First-principles data

- halite-structure MgO with 1 Zr plus 2 Li on the Mg sublattice, 16 formula units per cell, most stable of the configurations tested, unstressed, monoclinic Cm: DFT-LDA (remark: not checked against measurements) theoretical energy gap 4.7 eV
- antipolar orthorhombic (Pbca) ZrO2 doped with 12.5 cat.% Al, charge-compensated by oxygen vacancies on 3.12% of the O sites, in-plane lattice fixed to the polar phase's (001) plane at 0% biaxial strain, most stable orientation of this phase, one Zr28Al4O62 special quasirandom structure: HSE06 on r2SCAN+rVV10 geometries (remark: not checked against measurements) theoretical energy gap (counting any defect levels) 5.0 eV